{"compound": "Al3GaO4", "space_group": "C2", "method": "DFT (LDA)", "remark": "doubtful: it includes the strain energy of another functional's geometry", "energy of mixing from GaO and AlO in the Immm structure [meV/atom]": -27.96}